{"formula": "LaLuNb₂O₈", "sg": "P2", "case": "neutral Liᵢ center, 24-atom simulation cell", "xc": "r2SCAN", "total magnetic moment per cell [Bohr magnetons]": 1, "maximum local spin moment [Bohr magnetons]": 0.195}
{"formula": "CsCl-type rhodium aluminide", "case": "Ru_{Al} center, x_Ru = 12.5%", "xc": "mBEEF", "remark": "doubtful", "total magnetic moment per cell [Bohr magnetons]": 2.222}
{"formula": "Mo₆CoAg", "sg": "Pm3̄", "case": "neutral Ag_{Co} center, 32-atom simulation cell", "xc": "HSE12s", "remark": "doubtful", "total magnetic moment per cell [Bohr magnetons]": 8.907, "maximum local spin moment [Bohr magnetons]": 2.566}
{"formula": "mercury(II) cyanamide", "sg": "P2₁/c", "case": "As_{C} center, 1 in every 8 substituted", "xc": "LDA", "total magnetic moment per cell [Bohr magnetons]": 0.992, "maximum local spin moment [Bohr magnetons]": 0.134}
{"formula": "Cs₂InCl₅", "sg": "I4mm", "case": "neutral V_{Cs} center, 32-atom simulation cell", "xc": "PBEsol", "total magnetic moment per cell [Bohr magnetons]": 0.998, "maximum local spin moment [Bohr magnetons]": 0.045}
{"formula": "Cd5ZnS3Se3", "sg": "R3", "case": "Bi substituting for Se (site 3 of 3), 1 in 12", "xc": "DD-r²SCANH", "total magnetic moment per cell [Bohr magnetons]": 1, "maximum local spin moment [Bohr magnetons]": 0.302}
{"formula": "Sc2Bi3SbTe9", "sg": "Cm", "case": "Zr substituting for Bi (site 1 of 3), 11.1% Zr", "xc": "r²SCAN+D3(BJ)", "total magnetic moment per cell [Bohr magnetons]": 1, "maximum local spin moment [Bohr magnetons]": 0.579}
{"formula": "Ba5Nb4O15", "sg": "P-3m1", "case": "Ni substituting for Nb (3-fold site), 1 in 4", "xc": "rMS-RPBEl", "total magnetic moment per cell [Bohr magnetons]": 1, "maximum local spin moment [Bohr magnetons]": 0.307}